crystal, case, method, remark, Nb 3d BE shift referenced to the niobium-on-tungsten defect with charge -1 [eV], initial-state Nb 3d binding-energy shift with respect to the Nb_W defect with charge -1 [eV], core-hole screening contribution to the Nb 3d binding-energy shift with respect to substitutional Nb_W with charge -1 [eV]
2H-WS2, "complex of the S vacancy and Nb incorporated on the W sublattice, 2H polytype, at the measured lattice, charge -1, atom: Nb with 5 S at 2.42 to 2.44 Å and 2 W at 3.05 Å, part of the defect", r2SCAN ΔSCF, "such values missed their lab check, which had only other elements", 0.05, 0.11, -0.06